{"compound": "Ba3MgRu2O9", "space_group": "P-3m1", "method": "DFT (r2SCAN)", "hole mass (in the ab plane) [m_e]": 2.9, "hole mass (along c) [m_e]": 3.2}
{"compound": "tetragonal Cr1 Ni9 Si2", "space_group": "P4/mmm, #123", "method": "DFT (r2SCAN)", "bulk modulus [GPa]": 226}
{"compound": "rhombohedral O12 Pu3 Rb2 Zn1", "space_group": "R-3m, #166", "method": "DFT (r2SCAN)", "electron mass (in the ab plane) [m_e]": 19}
{"compound": "tetragonal Au1 Cu1 Pd6", "space_group": "P4/mmm, #123", "method": "hybrid DFT (HSE06)", "computed band gap [eV]": 0.00}
{"compound": "tetragonal Au3 Ga4 In1 Sr2", "space_group": "P-4m2, #115", "method": "DFT (r2SCAN)", "interband ε2 (0.5 eV)": 74, "interband ε2 (0.75 eV)": 36, "interband ε2 (1 eV)": 26, "interband ε2 (1.25 eV)": 24, "interband ε2 (1.5 eV)": 18, "interband ε2 (2 eV)": 21}
{"compound": "orthorhombic La3 Ni1 Sn7", "space_group": "Amm2, #38", "method": "DFT (r2SCAN)", "interband ε2 (0.5 eV)": 77, "interband ε2 (0.75 eV)": 51, "interband ε2 (1 eV)": 43, "interband ε2 (1.25 eV)": 36, "interband ε2 (1.5 eV)": 28, "interband ε2 (2 eV)": 21}
{"compound": "rhombohedral In4 Mn1 Pb1 S8", "space_group": "R3m, #160", "method": "DFT (r2SCAN)", "volume [Å³/atom]": 24.0}
{"compound": "NbFe5", "space_group": "F-43m", "method": "DFT (r2SCAN)", "unscreened plasma energy of free electrons [eV]": 3.70, "lowest plasmon [eV]": 9.69, "plasmonic quality −ε1/ε2 at 633 nm": 0.06, "sunlight absorbed by an opaque piece [%]": 40, "daylight through a 10 nm film [%]": 18, "mean interband ε2 from 800 to 2500 nm": 42}